Relaxed structures from a DFT study of the reaction O-Zr(NEtMe)3* + H2O → O-Zr(NEtMe)2(OH)* + HNEtMe (co-reactant's ligand exchange; following O-H* + Zr(NEtMe)4 → O-Zr(NEtMe)3* + HNEtMe; the grafted Zr is bonded to one O and one OH of the surface) on amorphous Ta2O5 with 4.7 OH per nm²

They can include metastable forms and reference structures, such as a clean host or a free molecule. Learned potentials proposed many of the starting structures, and made any amorphous part.

A slab (C6H28N2O67Ta24Zr), relaxed in r2SCAN+rVV10 with the first 49 atoms held:
128
Lattice="11.1278 0 0 -0.443 11.4116 0 0 0 30" pbc="T T F"
H 3.724 9.519 6
H 2.882 7.387 6.176
O 2.842 9.295 6.318
O 2.924 6.495 6.567
H 0.595 9.244 6.573
H 1.854 0.684 7.546
O 0.745 9.534 7.479
H 6.773 5.905 7.679
O 9.882 7.999 7.74
O 7.698 6.181 7.752
O 4.599 10.292 7.785
O 2.536 0.328 8.125
O 4.84 5.154 8.054
Ta 2.679 9.712 8.248
Ta 3.183 6.081 8.387
O 7.596 0.341 8.471
O 9.711 10.951 8.577
H 5.228 4.592 8.747
O 1.61 5.16 8.701
O 10.525 2.332 8.774
O 10.202 5.142 8.752
Ta 9.133 6.652 8.841
O 3.209 7.957 8.753
Ta 5.841 0.005 9.033
O 1.934 2.64 8.963
Ta 10.502 9.309 9.037
O 4.866 1.625 9.154
Ta 9.224 1.087 9.33
Ta 0.372 3.85 9.551
O 7.918 2.576 9.663
O 1.227 9.526 9.707
Ta 3.028 1.444 9.814
O 8.508 8.423 9.819
O 3.427 10.754 9.916
O -0.254 7.551 10.128
O 3.652 5.792 10.381
O 8.093 5.994 10.474
O 5.946 4.169 10.618
O 5.814 10.594 10.649
Ta 7.89 4.029 10.814
O 9.86 3.814 10.904
O 9.649 0.663 11.041
O 5.704 8.032 10.97
O 10.435 9.963 11.014
O 1.763 1.004 11.234
O 3.557 2.826 11.165
O 1.224 3.877 11.188
Ta 7.494 7.897 11.373
O 2.809 8.551 11.393
Ta 4.332 4.62 11.559
Ta 0.793 8.433 11.557
Ta 4.369 9.528 11.568
Ta -0.242 11.404 12.244
O 1.245 6.776 12.435
O -0.027 2.031 12.528
O 7.732 9.373 12.477
O 3.794 11.141 12.542
O 8.005 3.524 12.59
Ta 1.96 2.707 12.701
O 10.22 8.084 12.739
O 0.984 9.994 12.717
O 5.363 5.543 12.886
Ta 10.055 3.582 12.963
O 2.924 4.579 12.961
O 9.985 5.422 12.962
O 7.688 6.796 12.993
O 4.901 8.957 13.331
O 3.606 2.247 13.624
O 9.653 11.128 13.695
O 1.611 0.895 13.793
O 0.801 3.91 13.846
Ta 1.733 5.818 14.028
Ta 3.464 0.382 14.094
Ta 9.636 6.977 14.079
Ta 8.149 10.143 14.203
O 6.634 11.156 14.233
Ta 6.504 5.903 14.343
O 3.084 7.111 14.262
O 9.427 3.058 14.693
O 0.135 6.614 14.926
O 2.751 9.971 14.891
O 8.631 8.412 14.985
Ta 3.999 8.614 14.975
O 8.323 5.584 15.119
O 6.238 4.23 15.205
O 5.707 7.162 15.41
O 4.656 0.686 15.557
Ta 7.96 3.555 15.758
O 2.35 5.304 15.857
O 7.278 1.878 16.02
Ta 6.376 0.114 16.227
O 5.2 9.585 16.235
O 7.888 10.613 16.234
H 1.822 4.691 16.376
H 3.133 6.805 16.629
H 8.071 7.93 16.711
O 3.547 7.688 16.785
H 8.114 9.988 16.935
O 8.555 3.92 17.518
O 7.518 7.959 17.513
Zr 5.565 7.859 17.59
O 6.325 0.212 17.997
H 2.741 9.603 17.97
H 8.418 3.282 18.224
H 5.95 4.307 18.585
H 7.107 5.633 18.582
H 3.29 11.173 18.574
H 3.624 4.724 18.75
N 5.11 6.218 18.732
H 3.019 6.389 18.809
C 2.897 10.199 18.868
H 5.468 10.291 18.869
C 6.185 5.279 19.049
C 3.813 5.727 19.157
N 5.208 9.367 19.295
H 1.927 10.348 19.345
C 3.837 9.516 19.843
H 7.171 8.949 19.954
H 3.473 8.523 20.123
H 3.733 5.661 20.249
C 6.175 9.094 20.374
C 6.442 5.069 20.538
H 7.278 4.381 20.679
H 3.907 10.107 20.766
H 5.881 8.188 20.904
H 5.578 4.643 21.05
H 6.701 6.012 21.023
H 6.207 9.929 21.081

A slab (C9H37N3O67Ta24Zr), relaxed in r2SCAN+rVV10 with the first 49 atoms held:
141
Lattice="11.1278 0 0 -0.443 11.4116 0 0 0 30" pbc="T T F"
H 3.724 9.519 6
H 2.882 7.387 6.176
O 2.842 9.295 6.318
O 2.924 6.495 6.567
H 0.595 9.244 6.573
H 1.854 0.684 7.546
O 0.745 9.534 7.479
H 6.773 5.905 7.679
O 9.882 7.999 7.74
O 7.698 6.181 7.752
O 4.599 10.292 7.785
O 2.536 0.328 8.125
O 4.84 5.154 8.054
Ta 2.679 9.712 8.248
Ta 3.183 6.081 8.387
O 7.596 0.341 8.471
O 9.711 10.951 8.577
H 5.228 4.592 8.747
O 1.61 5.16 8.701
O 10.525 2.332 8.774
O 10.202 5.142 8.752
Ta 9.133 6.652 8.841
O 3.209 7.957 8.753
Ta 5.841 0.005 9.033
O 1.934 2.64 8.963
Ta 10.502 9.309 9.037
O 4.866 1.625 9.154
Ta 9.224 1.087 9.33
Ta 0.372 3.85 9.551
O 7.918 2.576 9.663
O 1.227 9.526 9.707
Ta 3.028 1.444 9.814
O 8.508 8.423 9.819
O 3.427 10.754 9.916
O -0.254 7.551 10.128
O 3.652 5.792 10.381
O 8.093 5.994 10.474
O 5.946 4.169 10.618
O 5.814 10.594 10.649
Ta 7.89 4.029 10.814
O 9.86 3.814 10.904
O 9.649 0.663 11.041
O 5.704 8.032 10.97
O 10.435 9.963 11.014
O 1.763 1.004 11.234
O 3.557 2.826 11.165
O 1.224 3.877 11.188
Ta 7.494 7.897 11.373
O 2.809 8.551 11.393
Ta 4.336 4.612 11.549
Ta 0.807 8.479 11.524
Ta 4.382 9.507 11.607
Ta 0.211 0.011 12.237
O 1.244 6.728 12.307
O -0.03 2.036 12.548
O 7.723 9.383 12.475
O 8.012 3.55 12.595
O 3.792 11.149 12.552
Ta 1.97 2.695 12.723
O 1.002 10.006 12.709
O 5.399 5.522 12.848
O 10.278 8.081 12.75
Ta 10.056 3.595 12.98
O 2.943 4.572 12.977
O 10.028 5.431 12.995
O 7.739 6.812 12.989
O 4.825 8.916 13.335
O 3.582 2.229 13.659
O 9.675 11.13 13.69
O 1.608 0.865 13.789
O 0.819 3.905 13.868
Ta 1.705 5.876 13.868
Ta 3.456 0.321 14.113
Ta 9.65 7.012 14.105
Ta 8.161 10.174 14.189
O 6.681 11.259 14.246
Ta 6.539 5.893 14.302
O 3.031 7.065 14.285
O 9.402 3.09 14.716
O 0.177 6.632 14.93
O 8.672 8.469 14.97
O 2.845 9.968 14.966
O 8.348 5.635 15.148
Ta 4.109 8.546 15.138
O 6.284 4.196 15.171
O 5.65 7.116 15.27
O 4.701 0.727 15.55
Ta 7.963 3.586 15.824
O 2.312 5.257 15.978
O 5.337 9.653 16.059
Ta 6.397 0.136 16.201
O 7.327 1.914 16.245
O 7.978 10.713 16.214
H 2.668 6.086 16.386
H 1.59 4.942 16.532
O 3.387 7.708 16.798
H 8.348 10.149 16.898
H 4.907 5.487 17.188
H 7.248 8.468 17.227
H 4.514 3.14 17.424
O 8.519 4.171 17.552
H 8.708 5.112 17.64
H 6.753 6.873 17.73
H 0.445 7.19 17.771
H 8.445 7.367 17.898
O 6.163 0.034 18.004
C 7.41 7.703 17.987
H 2.891 10.6 17.968
H 3.158 3.922 18.244
C 4.987 5.091 18.204
C 4.239 3.762 18.279
H 4.451 10.872 18.321
H 6.057 4.886 18.381
Zr 3.882 8.03 18.647
O 3.593 10.297 18.555
H 10.646 6.058 18.782
C 0.118 6.974 18.793
H 6.019 9.849 18.854
N 4.521 6.121 19.13
H 10.598 7.791 19.117
H 4.476 3.205 19.186
H 1.918 5.955 19.387
C 7.136 8.216 19.386
N 5.887 9.007 19.445
C 1.316 6.805 19.728
H 7.962 8.851 19.737
N 2.182 7.975 19.809
H 7.042 7.388 20.093
H 0.665 9.42 20.2
C 4.629 5.708 20.515
C 1.609 9.035 20.612
H 3.982 4.851 20.745
H 0.955 6.547 20.737
H 2.293 9.882 20.68
H 5.658 5.413 20.778
C 5.646 9.505 20.812
H 4.79 10.179 20.81
H 4.326 6.519 21.184
H 6.515 10.053 21.189
H 5.448 8.667 21.482
H 1.398 8.684 21.634

A slab (C9H37N3O67Ta24Zr), relaxed in r2SCAN+rVV10 with the first 49 atoms held:
141
Lattice="11.1278 0 0 -0.443 11.4116 0 0 0 30" pbc="T T F"
H 3.724 9.519 6
H 2.882 7.387 6.176
O 2.842 9.295 6.318
O 2.924 6.495 6.567
H 0.595 9.244 6.573
H 1.854 0.684 7.546
O 0.745 9.534 7.479
H 6.773 5.905 7.679
O 9.882 7.999 7.74
O 7.698 6.181 7.752
O 4.599 10.292 7.785
O 2.536 0.328 8.125
O 4.84 5.154 8.054
Ta 2.679 9.712 8.248
Ta 3.183 6.081 8.387
O 7.596 0.341 8.471
O 9.711 10.951 8.577
H 5.228 4.592 8.747
O 1.61 5.16 8.701
O 10.525 2.332 8.774
O 10.202 5.142 8.752
Ta 9.133 6.652 8.841
O 3.209 7.957 8.753
Ta 5.841 0.005 9.033
O 1.934 2.64 8.963
Ta 10.502 9.309 9.037
O 4.866 1.625 9.154
Ta 9.224 1.087 9.33
Ta 0.372 3.85 9.551
O 7.918 2.576 9.663
O 1.227 9.526 9.707
Ta 3.028 1.444 9.814
O 8.508 8.423 9.819
O 3.427 10.754 9.916
O -0.254 7.551 10.128
O 3.652 5.792 10.381
O 8.093 5.994 10.474
O 5.946 4.169 10.618
O 5.814 10.594 10.649
Ta 7.89 4.029 10.814
O 9.86 3.814 10.904
O 9.649 0.663 11.041
O 5.704 8.032 10.97
O 10.435 9.963 11.014
O 1.763 1.004 11.234
O 3.557 2.826 11.165
O 1.224 3.877 11.188
Ta 7.494 7.897 11.373
O 2.809 8.551 11.393
Ta 4.336 4.612 11.548
Ta 0.808 8.48 11.524
Ta 4.381 9.51 11.607
Ta 0.208 0.013 12.236
O 1.247 6.729 12.309
O -0.031 2.038 12.545
O 7.731 9.385 12.469
O 3.788 11.153 12.547
O 8.011 3.55 12.598
Ta 1.969 2.696 12.721
O 1.001 10.009 12.707
O 5.396 5.526 12.846
O 10.28 8.082 12.754
Ta 10.057 3.596 12.983
O 2.945 4.572 12.978
O 10.026 5.433 12.987
O 7.739 6.813 12.989
O 4.827 8.928 13.338
O 3.578 2.228 13.656
O 9.672 11.132 13.689
O 1.601 0.867 13.789
O 0.82 3.908 13.865
Ta 1.709 5.876 13.868
Ta 3.446 0.32 14.108
Ta 9.651 7.008 14.102
Ta 8.164 10.165 14.188
O 6.66 11.22 14.241
Ta 6.527 5.902 14.304
O 3.037 7.064 14.286
O 9.416 3.098 14.722
O 0.178 6.629 14.922
O 8.668 8.465 14.968
O 2.833 9.965 14.95
O 8.346 5.617 15.137
Ta 4.101 8.551 15.137
O 6.254 4.231 15.203
O 5.651 7.143 15.26
O 4.684 0.723 15.551
Ta 7.956 3.606 15.806
O 2.285 5.276 16
O 7.302 1.925 16.146
O 5.305 9.661 16.103
Ta 6.386 0.132 16.182
O 7.979 10.73 16.205
H 2.658 6.107 16.392
H 1.521 5.028 16.534
O 3.381 7.72 16.795
H 8.369 10.208 16.91
H 4.92 5.559 17.347
H 7.554 8.435 17.292
H 0.515 7.674 17.452
H 4.579 3.208 17.619
O 8.471 4.094 17.578
H 6.485 7.087 17.56
O 6.222 0.101 17.999
H 8.187 6.925 17.954
C 7.343 7.614 17.976
H 10.565 6.516 18.246
H 2.93 10.784 18.193
H 8.318 3.473 18.296
H 3.147 3.983 18.301
C 4.223 3.848 18.43
C 4.946 5.192 18.378
C 0.074 7.39 18.411
H 4.549 10.96 18.378
H 6.011 5.025 18.618
Zr 3.85 8.136 18.633
H 10.556 8.208 18.743
O 3.681 10.4 18.657
H 6.114 9.831 18.864
H 1.749 6.22 19.089
N 4.395 6.229 19.247
H 4.393 3.322 19.371
C 1.163 7.08 19.436
C 7.073 8.084 19.386
N 5.912 9.001 19.445
N 2.086 8.185 19.686
H 7.951 8.596 19.805
H 6.848 7.235 20.036
H 0.63 9.684 20.088
H 0.702 6.77 20.387
C 1.517 9.209 20.533
C 4.376 5.834 20.64
H 2.244 9.999 20.722
H 3.719 4.973 20.822
C 5.699 9.487 20.82
H 4.908 10.235 20.827
H 5.378 5.555 21.007
H 6.61 9.938 21.225
H 4.004 6.652 21.264
H 5.416 8.65 21.462
H 1.206 8.794 21.503

A slab (C9H37N3O67Ta24Zr), relaxed in r2SCAN+rVV10 with the first 49 atoms held:
141
Lattice="11.1278 0 0 -0.443 11.4116 0 0 0 30" pbc="T T F"
H 3.724 9.519 6
H 2.882 7.387 6.176
O 2.842 9.295 6.318
O 2.924 6.495 6.567
H 0.595 9.244 6.573
H 1.854 0.684 7.546
O 0.745 9.534 7.479
H 6.773 5.905 7.679
O 9.882 7.999 7.74
O 7.698 6.181 7.752
O 4.599 10.292 7.785
O 2.536 0.328 8.125
O 4.84 5.154 8.054
Ta 2.679 9.712 8.248
Ta 3.183 6.081 8.387
O 7.596 0.341 8.471
O 9.711 10.951 8.577
H 5.228 4.592 8.747
O 1.61 5.16 8.701
O 10.525 2.332 8.774
O 10.202 5.142 8.752
Ta 9.133 6.652 8.841
O 3.209 7.957 8.753
Ta 5.841 0.005 9.033
O 1.934 2.64 8.963
Ta 10.502 9.309 9.037
O 4.866 1.625 9.154
Ta 9.224 1.087 9.33
Ta 0.372 3.85 9.551
O 7.918 2.576 9.663
O 1.227 9.526 9.707
Ta 3.028 1.444 9.814
O 8.508 8.423 9.819
O 3.427 10.754 9.916
O -0.254 7.551 10.128
O 3.652 5.792 10.381
O 8.093 5.994 10.474
O 5.946 4.169 10.618
O 5.814 10.594 10.649
Ta 7.89 4.029 10.814
O 9.86 3.814 10.904
O 9.649 0.663 11.041
O 5.704 8.032 10.97
O 10.435 9.963 11.014
O 1.763 1.004 11.234
O 3.557 2.826 11.165
O 1.224 3.877 11.188
Ta 7.494 7.897 11.373
O 2.809 8.551 11.393
Ta 0.81 8.484 11.525
Ta 4.342 4.62 11.551
Ta 4.384 9.507 11.61
Ta 0.182 0.017 12.248
O 1.261 6.734 12.324
O -0.04 2.041 12.525
O 7.744 9.375 12.475
O 3.763 11.144 12.53
O 8.012 3.555 12.602
Ta 1.968 2.686 12.709
O 1.004 10.022 12.705
O 5.391 5.574 12.836
O 10.297 8.09 12.768
Ta 10.069 3.605 12.978
O 2.96 4.555 12.985
O 10.034 5.445 12.956
O 7.755 6.811 12.978
O 4.831 8.942 13.348
O 3.553 2.183 13.645
O 9.626 11.134 13.691
O 1.545 0.862 13.792
O 0.825 3.912 13.855
Ta 1.727 5.862 13.872
Ta 3.377 0.267 14.082
Ta 9.666 6.99 14.095
Ta 8.142 10.123 14.211
Ta 6.528 5.945 14.298
O 3.079 7.048 14.268
O 6.555 11.055 14.256
O 9.446 3.111 14.715
O 0.19 6.607 14.914
O 2.806 9.917 14.927
O 8.674 8.44 14.979
O 8.339 5.597 15.104
Ta 4.087 8.518 15.144
O 6.207 4.277 15.173
O 5.736 7.252 15.257
O 4.602 0.673 15.527
Ta 7.903 3.567 15.718
O 7.239 1.872 15.868
O 2.296 5.305 16.004
Ta 6.305 0.116 16.162
O 7.88 10.658 16.23
H 2.708 6.132 16.387
O 5.113 9.644 16.411
H 1.523 5.104 16.544
O 3.403 7.657 16.751
H 8.264 10.127 16.932
H 0.864 7.583 17.237
O 8.32 3.909 17.536
H 5.697 6.277 17.549
H 5.437 3.85 17.714
O 6.232 0.443 17.947
H 3.864 4.587 17.958
H -0.157 6.44 18.131
H 7.253 8.585 18.065
H 8.041 3.286 18.215
C 0.424 7.364 18.211
H 2.844 11.142 18.299
C 4.861 4.485 18.389
H -0.278 8.166 18.44
Zr 4.052 8.537 18.423
H 4.437 11.363 18.394
C 5.52 5.855 18.546
O 3.641 10.791 18.71
H 6.518 5.722 19.001
H 2.199 6.45 19.009
H 6.043 10.465 18.968
C 7.238 8.832 19.133
H 8.42 10.651 19.053
H 9.371 9.161 19.186
H 4.777 3.963 19.343
N 4.73 6.805 19.322
C 1.506 7.253 19.281
N 5.969 9.531 19.405
N 2.274 8.484 19.475
C 8.459 9.659 19.513
H 7.222 7.881 19.671
H 0.641 9.831 19.745
H 1.053 6.958 20.241
C 1.538 9.451 20.258
H 2.163 10.31 20.503
H 8.536 9.797 20.592
C 4.55 6.397 20.696
H 4.007 5.447 20.784
C 5.719 9.716 20.842
H 4.725 10.145 20.984
H 5.513 6.26 21.217
H 3.972 7.148 21.239
H 1.195 9.005 21.204
H 5.762 8.75 21.345
H 6.444 10.39 21.305

A slab (C9H37N3O67Ta24Zr), relaxed in r2SCAN+rVV10 with the first 49 atoms held:
141
Lattice="11.1278 0 0 -0.443 11.4116 0 0 0 30" pbc="T T F"
H 3.724 9.519 6
H 2.882 7.387 6.176
O 2.842 9.295 6.318
O 2.924 6.495 6.567
H 0.595 9.244 6.573
H 1.854 0.684 7.546
O 0.745 9.534 7.479
H 6.773 5.905 7.679
O 9.882 7.999 7.74
O 7.698 6.181 7.752
O 4.599 10.292 7.785
O 2.536 0.328 8.125
O 4.84 5.154 8.054
Ta 2.679 9.712 8.248
Ta 3.183 6.081 8.387
O 7.596 0.341 8.471
O 9.711 10.951 8.577
H 5.228 4.592 8.747
O 1.61 5.16 8.701
O 10.525 2.332 8.774
O 10.202 5.142 8.752
Ta 9.133 6.652 8.841
O 3.209 7.957 8.753
Ta 5.841 0.005 9.033
O 1.934 2.64 8.963
Ta 10.502 9.309 9.037
O 4.866 1.625 9.154
Ta 9.224 1.087 9.33
Ta 0.372 3.85 9.551
O 7.918 2.576 9.663
O 1.227 9.526 9.707
Ta 3.028 1.444 9.814
O 8.508 8.423 9.819
O 3.427 10.754 9.916
O -0.254 7.551 10.128
O 3.652 5.792 10.381
O 8.093 5.994 10.474
O 5.946 4.169 10.618
O 5.814 10.594 10.649
Ta 7.89 4.029 10.814
O 9.86 3.814 10.904
O 9.649 0.663 11.041
O 5.704 8.032 10.97
O 10.435 9.963 11.014
O 1.763 1.004 11.234
O 3.557 2.826 11.165
O 1.224 3.877 11.188
Ta 7.494 7.897 11.373
O 2.809 8.551 11.393
Ta 4.334 4.618 11.556
Ta 0.793 8.432 11.558
Ta 4.365 9.531 11.557
Ta -0.242 11.41 12.236
O 1.254 6.782 12.45
O -0.043 2.034 12.543
O 7.718 9.393 12.471
O 3.771 11.152 12.518
O 7.998 3.52 12.593
Ta 1.952 2.712 12.71
O 10.217 8.074 12.728
O 0.981 9.994 12.719
O 5.377 5.545 12.865
Ta 10.035 3.576 13.002
O 2.934 4.578 12.975
O 9.991 5.416 12.967
O 7.706 6.811 12.983
O 4.909 8.991 13.308
O 3.567 2.222 13.629
O 9.644 11.112 13.693
O 1.575 0.863 13.793
O 0.805 3.916 13.859
Ta 1.763 5.83 14.031
Ta 3.412 0.322 14.077
Ta 9.649 6.968 14.082
Ta 8.169 10.104 14.198
Ta 6.502 5.938 14.328
O 3.132 7.099 14.26
O 6.547 11.066 14.288
O 9.401 3.098 14.739
O 0.148 6.635 14.922
O 2.851 9.941 14.852
O 8.669 8.444 14.971
Ta 4.143 8.547 14.998
O 8.32 5.595 15.104
O 6.189 4.297 15.245
O 5.743 7.28 15.28
O 4.643 0.718 15.531
Ta 7.898 3.608 15.796
O 2.299 5.372 15.912
O 7.196 1.893 16.009
Ta 6.348 0.127 16.101
O 7.919 10.667 16.19
H 1.7 4.824 16.427
H 1.231 9.288 16.399
O 5.064 9.685 16.371
H 2.899 6.876 16.657
O 3.35 7.755 16.753
H -0.336 9.914 16.874
H 8.277 10.168 16.929
H 1.798 0.292 17.076
C 0.662 9.669 17.245
O 8.329 3.96 17.562
H 6.908 8.537 17.713
C 1.297 10.913 17.844
O 6.471 0.193 18.005
H 0.563 8.874 17.989
H 4.797 6.318 18.202
H 8.061 3.32 18.299
Zr 3.841 9.09 18.274
H 3.625 1.327 18.437
N 2.614 10.699 18.424
H 5.941 10.698 18.591
H 0.635 11.315 18.63
H 9.117 8.811 18.713
H 7.162 1.457 18.818
C 6.96 8.647 18.801
H 8.292 10.375 18.918
C 3.517 0.475 19.123
H 2.429 5.876 19.067
H 4.679 4.901 19.223
C 4.578 5.988 19.222
H 6.958 7.629 19.215
C 8.277 9.316 19.198
N 5.762 9.373 19.234
O 7.574 2.218 19.313
H 4.496 0.318 19.581
C 3.187 6.392 19.683
N 2.949 7.828 19.653
H 8.32 1.839 19.785
H 2.812 0.76 19.917
H 5.336 6.396 19.893
H 0.89 7.609 20.116
H 8.448 9.264 20.275
H 1.565 9.225 20.394
C 1.784 8.159 20.452
H 3.039 6.021 20.709
C 5.689 9.524 20.684
H 4.705 9.898 20.98
H 6.434 10.233 21.066
H 5.835 8.563 21.195
H 1.94 7.895 21.509

A slab (C9H35N3O66Ta24Zr), relaxed in r2SCAN+rVV10 with the first 49 atoms held:
138
Lattice="11.1278 0 0 -0.443 11.4116 0 0 0 30" pbc="T T F"
H 3.724 9.519 6
H 2.882 7.387 6.176
O 2.842 9.295 6.318
O 2.924 6.495 6.567
H 0.595 9.244 6.573
H 1.854 0.684 7.546
O 0.745 9.534 7.479
H 6.773 5.905 7.679
O 9.882 7.999 7.74
O 7.698 6.181 7.752
O 4.599 10.292 7.785
O 2.536 0.328 8.125
O 4.84 5.154 8.054
Ta 2.679 9.712 8.248
Ta 3.183 6.081 8.387
O 7.596 0.341 8.471
O 9.711 10.951 8.577
H 5.228 4.592 8.747
O 1.61 5.16 8.701
O 10.525 2.332 8.774
O 10.202 5.142 8.752
Ta 9.133 6.652 8.841
O 3.209 7.957 8.753
Ta 5.841 0.005 9.033
O 1.934 2.64 8.963
Ta 10.502 9.309 9.037
O 4.866 1.625 9.154
Ta 9.224 1.087 9.33
Ta 0.372 3.85 9.551
O 7.918 2.576 9.663
O 1.227 9.526 9.707
Ta 3.028 1.444 9.814
O 8.508 8.423 9.819
O 3.427 10.754 9.916
O -0.254 7.551 10.128
O 3.652 5.792 10.381
O 8.093 5.994 10.474
O 5.946 4.169 10.618
O 5.814 10.594 10.649
Ta 7.89 4.029 10.814
O 9.86 3.814 10.904
O 9.649 0.663 11.041
O 5.704 8.032 10.97
O 10.435 9.963 11.014
O 1.763 1.004 11.234
O 3.557 2.826 11.165
O 1.224 3.877 11.188
Ta 7.494 7.897 11.373
O 2.809 8.551 11.393
Ta 4.332 4.618 11.556
Ta 0.795 8.429 11.558
Ta 4.365 9.532 11.562
Ta -0.239 11.405 12.238
O 1.251 6.779 12.444
O -0.038 2.028 12.545
O 7.719 9.388 12.476
O 3.782 11.157 12.523
O 8.001 3.52 12.59
Ta 1.957 2.708 12.711
O 10.216 8.074 12.732
O 0.979 9.989 12.722
O 5.374 5.549 12.863
Ta 10.045 3.578 12.988
O 2.932 4.58 12.971
O 9.989 5.417 12.972
O 7.708 6.807 12.986
O 4.906 8.983 13.309
O 3.579 2.236 13.632
O 9.642 11.113 13.691
O 1.595 0.865 13.793
O 0.802 3.912 13.855
Ta 1.765 5.832 14.033
Ta 3.437 0.338 14.086
Ta 9.652 6.971 14.087
Ta 8.169 10.103 14.206
Ta 6.506 5.936 14.32
O 3.122 7.105 14.266
O 6.546 11.051 14.307
O 9.39 3.089 14.725
O 0.151 6.635 14.925
O 2.858 9.953 14.855
O 8.665 8.44 14.976
Ta 4.138 8.555 15.007
O 8.32 5.591 15.116
O 6.204 4.266 15.21
O 5.734 7.261 15.278
O 4.662 0.724 15.546
Ta 7.901 3.599 15.78
O 2.307 5.344 15.899
O 7.222 1.896 16.032
Ta 6.362 0.117 16.136
O 7.937 10.682 16.197
H 1.73 4.762 16.402
O 5.081 9.672 16.371
H 1.323 9.442 16.512
H 2.91 6.892 16.673
O 3.359 7.768 16.754
H 8.323 10.226 16.949
H -0.233 10.014 17.083
H 1.904 0.363 17.433
C 0.772 9.733 17.405
O 8.358 4.009 17.569
H 7.003 8.536 17.654
O 6.471 0.166 18.017
H 4.937 6.321 18.064
H 0.688 8.865 18.064
C 1.419 10.909 18.116
H 8.197 3.393 18.289
Zr 3.951 9.03 18.324
H 9.225 8.849 18.615
N 2.753 10.642 18.633
H 6.021 10.731 18.603
C 7.078 8.585 18.746
H 3.742 1.265 18.828
H 4.802 4.808 18.929
H 2.562 5.785 18.871
H 8.339 10.358 18.95
C 4.709 5.89 19.044
H 0.776 11.222 18.955
H 7.127 7.543 19.097
C 8.378 9.282 19.152
N 5.868 9.235 19.252
C 3.671 0.349 19.43
C 3.314 6.249 19.535
N 3.077 7.681 19.633
H 4.668 0.16 19.832
H 5.465 6.225 19.757
H 1.011 7.447 20.065
H 8.582 9.166 20.217
H 2.993 0.544 20.273
H 3.164 5.787 20.522
C 1.913 7.947 20.456
H 1.71 9.017 20.501
C 5.829 9.281 20.708
H 6.012 8.291 21.148
H 4.843 9.605 21.054
H 6.564 9.982 21.124
H 2.059 7.58 21.483

A slab (C6H28N2O67Ta24Zr), relaxed in r2SCAN+rVV10 with the first 49 atoms held:
128
Lattice="11.1278 0 0 -0.443 11.4116 0 0 0 30" pbc="T T F"
H 3.724 9.519 6
H 2.882 7.387 6.176
O 2.842 9.295 6.318
O 2.924 6.495 6.567
H 0.595 9.244 6.573
H 1.854 0.684 7.546
O 0.745 9.534 7.479
H 6.773 5.905 7.679
O 9.882 7.999 7.74
O 7.698 6.181 7.752
O 4.599 10.292 7.785
O 2.536 0.328 8.125
O 4.84 5.154 8.054
Ta 2.679 9.712 8.248
Ta 3.183 6.081 8.387
O 7.596 0.341 8.471
O 9.711 10.951 8.577
H 5.228 4.592 8.747
O 1.61 5.16 8.701
O 10.525 2.332 8.774
O 10.202 5.142 8.752
Ta 9.133 6.652 8.841
O 3.209 7.957 8.753
Ta 5.841 0.005 9.033
O 1.934 2.64 8.963
Ta 10.502 9.309 9.037
O 4.866 1.625 9.154
Ta 9.224 1.087 9.33
Ta 0.372 3.85 9.551
O 7.918 2.576 9.663
O 1.227 9.526 9.707
Ta 3.028 1.444 9.814
O 8.508 8.423 9.819
O 3.427 10.754 9.916
O -0.254 7.551 10.128
O 3.652 5.792 10.381
O 8.093 5.994 10.474
O 5.946 4.169 10.618
O 5.814 10.594 10.649
Ta 7.89 4.029 10.814
O 9.86 3.814 10.904
O 9.649 0.663 11.041
O 5.704 8.032 10.97
O 10.435 9.963 11.014
O 1.763 1.004 11.234
O 3.557 2.826 11.165
O 1.224 3.877 11.188
Ta 7.494 7.897 11.373
O 2.809 8.551 11.393
Ta 0.811 8.481 11.525
Ta 4.342 4.617 11.552
Ta 4.382 9.513 11.611
Ta 0.192 0.016 12.242
O 1.262 6.733 12.331
O -0.043 2.04 12.531
O 7.736 9.379 12.48
O 3.758 11.165 12.519
O 8.011 3.549 12.599
Ta 1.964 2.692 12.712
O 1.005 10.02 12.702
O 10.296 8.086 12.761
O 10.034 5.442 12.948
O 5.396 5.546 12.856
Ta 10.063 3.601 12.98
O 2.956 4.564 12.982
O 7.748 6.811 12.977
O 4.831 8.973 13.346
O 3.55 2.206 13.652
O 9.646 11.118 13.697
O 1.555 0.866 13.783
O 0.823 3.916 13.857
Ta 1.728 5.863 13.879
Ta 3.389 0.286 14.079
Ta 9.672 6.98 14.089
Ta 8.168 10.111 14.209
Ta 6.524 5.952 14.313
O 3.077 7.064 14.267
O 6.578 11.091 14.256
O 9.437 3.119 14.714
O 0.192 6.604 14.916
O 2.807 9.942 14.918
O 8.685 8.434 14.966
O 8.347 5.604 15.1
Ta 4.067 8.524 15.148
O 6.216 4.313 15.246
O 5.732 7.291 15.231
O 4.654 0.701 15.496
Ta 7.921 3.589 15.753
O 7.256 1.888 15.89
O 2.32 5.322 16.008
Ta 6.343 0.116 16.101
O 7.881 10.617 16.212
H 2.713 6.153 16.396
O 5.097 9.716 16.391
H 1.571 5.085 16.567
O 3.403 7.717 16.767
H 8.167 10.059 16.941
O 8.416 3.913 17.545
H 6.238 6.684 17.54
H 0.681 7.504 17.485
O 6.452 0.441 17.959
H 8.248 3.278 18.249
H 0.01 6.094 18.332
Zr 4.066 8.74 18.387
H 6.026 4.381 18.48
C 0.474 7.077 18.468
H 5.785 0.01 18.565
H 4.493 5.243 18.56
C 6.225 6.54 18.625
H 2.461 6.311 18.768
C 5.515 5.225 18.945
H 7.278 6.479 18.938
H -0.262 7.71 18.966
N 5.604 7.706 19.24
O 4.078 10.62 19.156
H 3.386 11.284 19.16
C 1.76 6.975 19.287
N 2.413 8.256 19.531
H 5.47 5.042 20.02
H 1.548 6.485 20.25
H 0.741 9.32 20.315
C 1.76 9.006 20.583
C 5.853 7.826 20.664
H 2.333 9.902 20.82
H 6.931 7.896 20.869
H 5.387 8.735 21.055
H 5.455 6.982 21.241
H 1.679 8.409 21.505
